{"compound": "tetragonal NdAu2Al2", "space_group": "#129", "method": "r2SCAN", "remark": "4f moments left out", "magnetic moment [μB/atom]": 0.0}
{"compound": "orthorhombic ScRh4Si2(1 0 2)", "space_group": "#62", "method": "r2SCAN", "electron work function [eV]": 3.9}
{"compound": "tetragonal Fe2Co2Al(1 1 6)", "space_group": "#139", "method": "r2SCAN", "surface energy γ [J m⁻²]": 2.6}
{"compound": "orthorhombic ZrMnAs(2 1 0)", "space_group": "#62", "method": "r2SCAN", "ΔE_ads(CO) at the r²SCAN level [eV]": -1.91, "carbon adsorption energy calculated with the r²SCAN functional [eV]": 2.20, "r2SCAN adsorption energy of C relative to that of CO [eV]": 4.11}